[GGA-PBEsol] Fe, film with its surfaces parallel to the (0001) planes, about 8 Å thick: lattice constant a = 2.425 Å, mean distance to the nearest neighbour = 2.363 Å, height between the outermost atoms = 5.738 Å
[HSE06 hybrid DFT] Pd7BiTe2 [I4/mmm], (100) surface, 4.3 Å film (remark: doubtful: it includes the strain energy of another functional's geometry): surface energy = 0.74 J/m2
[BEEF-vdW] triclinic NiCu₇Zn₄ [P1̄]: density of states within about 0.4 eV of the Fermi level = 0.323 states/eV per atom
[r2SCAN meta-GGA] orthorhombic Ba₃OsRu₂Rh₃P₆ [F222]: volume = 20.0 Å³/atom
[B3LYP] trigonal Sr₉Sn₃O₂ [P3̄m1], Ca_Sr (14-fold site), 11.1% Ca: calculated widest gap near the Fermi level = 0.822 eV, calculated gap between filled and empty levels = 0.822 eV
[HLE17] orthorhombic Ti₃PdAl₂(100) surface [Cmmm], 7.6 Å film: work function = 4.34 eV
[MACE-MPA-0 (machine-learned potential)] monoclinic ZrSc₃Ir₆In₄ [Pm]: energy of mixing from Sc2Ir3In2 and Zr2Ir3In2 in the R3m structure = -0.459 meV/atom
[HSE06 hybrid DFT] T′-La2CuO4 [I4/mmm], Ta substituting for La, 1 in 10 (remark: doubtful: it includes the strain energy of another functional's geometry): substitution energy = -0.45 eV
[r2SCAN meta-GGA] monoclinic Sn₅Ge₄Si₃ [Pm], v_Si× (next to 4 Sn), 24-atom cell: calculated gap between filled and empty levels = 0.000 eV
[r2SCAN meta-GGA] trigonal ordered Hf₀.₅Zr₀.₅As₀.₅P₀.₅ [P3̄m1]: lattice constant a = 3.736 Å, lattice constant c = 12.63 Å
[PBEsol+DMFT] rhombohedral PdNiCu₂ [R3̄m]: largest lasting moment of a d shell in the paramagnet = 0.384 μB, largest instantaneous moment of a d shell = 1.030 μB, mass enhancement of the quasiparticles = 2.133
[r2SCAN+rVV10] tetragonal WMo₂Cr(110) surface [P4mm], 6.5 Å film: density of states within about 0.2 eV of the Fermi level = 0.787 states/eV per atom
[DFT-LDA] alpha-ThSi2-type LaGe₂ [I4₁/amd], Al_Ge, 1 in 20: density of states within about 0.4 eV of the Fermi level = 0.408 states/eV per atom
[vdW-DF-C09] Cs2VF4 [I4/mmm], (001) surface, 21.9 Å film (remark: not the ground state): largest spin moment on one atom = 2.705 μB
[HSE06 hybrid DFT] ZrTiCu [P4/nmm], (100) surface, 7.6 Å film: work function = 3.39 eV
[r2SCAN meta-GGA] delafossite PdCoO₂, Y_Pd, 1 in 7: density of states within about 0.4 eV of the Fermi level = 0.222 states/eV per atom